compound, system, method, remark, result
In-site Sn complexed with added H near the boundary between amorphous Al2O3 and the (001) face of bixbyite In2O3, "6.6 Å from interface 1, on the bixbyite In2O3 side", HISS, one site in one model; not checked against measurements, passivation reaction energy (negative if exothermic) exchanging atoms with H2 molecules (Fermi level at mid-gap of bixbyite In2O3) -1.20 eV
"As dangling bond (backed by one As, one Ga and one In) with added H near the interface of Al2O3 on As-terminated In0.5Ga0.5As(001)", "in the In0.5Ga0.5As, 0.9 Å away from interface 1 with Al2O3, top (001) face, arsenic termination", HSE, one site in one model; a lower structure may be missing; not checked against measurements, passivation reaction energy (negative if exothermic) exchanging atoms with H2 molecules (Fermi level at mid-gap of In0.5Ga0.5As) -0.46 eV
N dangling bond (backed by three Ga) with added H near the interface of Al2SiO5 on GaN(0001), "distance from interface 2 1.3 Å, within GaN, (000-1) N-face in contact with Al2SiO5", r²SCAN, one site in one model; a lower structure may be missing; not checked against measurements, passivation reaction energy (negative if exothermic) exchanging atoms with H2 molecules (Fermi level at mid-gap of GaN) -2.10 eV
an O vacancy with added H near the interface of amorphous HfO2 on amorphous In3GaZn2O8, 0.0 Å into the amorphous HfO2 from interface 2, HSE, one site in one model; includes a wider rearrangement of the stack; a lower structure may be missing; the passivant doesn't stay bonded at the defect; not checked against measurements, passivation reaction energy (negative if exothermic) exchanging atoms with H2 molecules (Fermi level at mid-gap of amorphous In3GaZn2O8) -1.89 eV
Ge dangling bond (backed by two Si and one Ge) with added H near the interface of SiO2 on relaxed Si0.25Ge0.75(001), 1.4 Å from interface 1 on the Si0.25Ge0.75 side, HISS, one site in one model; a lower structure may be missing; the same calculation in HSE06 missed its lab check, passivation reaction energy (negative if exothermic) exchanging atoms with H2 molecules (Fermi level at mid-gap of Si0.25Ge0.75) -0.89 eV
oxygen vacancy with 2 incorporated hydrogen atoms near the interface of amorphous HfO2 on amorphous InGa3Zn2O8, 1.4 Å from interface 1 on the amorphous InGa3Zn2O8 side, HSE, one site in one model; includes a wider rearrangement of the stack; a lower structure may be missing; the passivant doesn't stay bonded at the defect; not checked against measurements, passivation reaction energy (negative if exothermic) exchanging atoms with H2 molecules (Fermi level at mid-gap of amorphous InGa3Zn2O8) -4.89 eV
"threefold-coordinated Ge site (two Ge neighbors, one O neighbor) with H added to its dangling bond near the HfO2/Ge(001) boundary", "0.3 Å deep in Ge, interface 2, bottom Ge(001)/HfO2 interface", r²SCAN, one site in one model; a lower structure may be missing; not checked against measurements, passivation reaction energy (negative if exothermic) exchanging atoms with H2 molecules (Fermi level at mid-gap of Ge) -0.43 eV
N dangling bond (backed by two Si) with added H near the interface of SiO2 on Si3N4, 6.6 Å from interface 2 on the amorphous Si3N4 side, HISS, one site in one model; a lower structure may be missing; not checked against measurements, passivation reaction energy (negative if exothermic) exchanging atoms with H2 molecules (Fermi level at mid-gap of amorphous Si3N4) -1.95 eV